LaScO3 (space group P3m1) / MACE-MPA-0 (machine-learned potential) (remark: doubtful: the cell is unstable against strain in DFT) / C11 152.1 GPa / C12 132.7 GPa / C13 61.86 GPa / C33 117.2 GPa / C44 45.21 GPa
HfZrO4 (space group P-4m2, No. 115) / DFT-PBE / C11 350.6 GPa / C12 220.6 GPa / C13 55.07 GPa / C33 264.1 GPa / Voigt–Reuss–Hill shear modulus 48.27 GPa
NbZr2SiO8 (space group I-4, No. 82) / SevenNet-0 (machine-learned potential) / C11 189.4 GPa / C12 273.5 GPa / C13 118.8 GPa / C33 263.4 GPa / C44 3.13 GPa
Ru3Al (space group Fm-3m), on the lattice of Cu3Al / MACE-MPA-0 (machine-learned potential) / C11 458.1 GPa / C12 481.5 GPa / C44 197.6 GPa
ScCuF4 (space group R-3m, No. 166) / PET-MAD-S 1.6+D3(BJ) (machine-learned potential) / C11 167.1 GPa / C12 78.09 GPa / C13 64.34 GPa / C33 127.4 GPa / C44 -69.75 GPa
LaAlP2 (space group P3m1) / DFT-PBEsol (remark: doubtful: the cell is unstable against strain in DFT) / C11 70.33 GPa / C12 34.45 GPa / C13 45.21 GPa / C33 105.7 GPa / C44 -18.64 GPa
Ge3Sb4 (space group P63/m) / DFT-PBE / C11 33.49 GPa / C12 17.92 GPa / C13 22.25 GPa / C33 51.73 GPa / C44 0.17 GPa
InCl (space group I4/mmm, No. 139) / rev-vdW-DF2 (remark: doubtful: the cell is unstable against strain in DFT) / C11 21.77 GPa / C12 15.67 GPa / C13 6.06 GPa / C33 12.96 GPa / C44 -0.93 GPa
Ni2CuSn (space group F-43m, No. 216) / MACE-MPA-0 (machine-learned potential) / C11 127.2 GPa / C12 154.0 GPa / C44 87.30 GPa
Ru (space group Im-3m, No. 229) / DFT (LDA) (remark: doubtful: the cell is unstable against strain in DFT) / C11 63.55 GPa / C12 464.6 GPa / C44 204.2 GPa
CuO (space group P42/mmc, No. 131), fixed AgO cell / SevenNet-l3i5 (machine-learned potential) / C11 -13.76 GPa / C12 71.74 GPa / C13 -13.22 GPa / C33 135.8 GPa / C44 -284.1 GPa
InGa3B2N6 (space group P3m1) / PET-OMAD-S (machine-learned potential) / C11 208.2 GPa / C12 229.3 GPa / C13 105.5 GPa / C33 514.0 GPa / C44 78.86 GPa
AuCuAl2 (space group P-3m1, No. 164) / PET-OMAD-S (machine-learned potential) / C11 104.6 GPa / C12 110.9 GPa / C13 79.19 GPa / C33 200.3 GPa / C44 52.79 GPa
InSbSe3 (space group R3m) / PET-OMAD-S (machine-learned potential) / C11 59.46 GPa / C12 64.29 GPa / C13 47.36 GPa / C33 66.39 GPa / C44 -83.33 GPa
BaCa3 (space group Fm-3m, No. 225), fixed BaSr3 cell / MACE-MPA-0 (machine-learned potential) / C11 6.95 GPa / C12 6.84 GPa / C44 8.56 GPa
LiZn3B (space group P6/mmm) / MACE-MPA-0 (machine-learned potential) / C11 11.06 GPa / C12 62.72 GPa / C13 34.87 GPa / C33 120.4 GPa / C44 5.37 GPa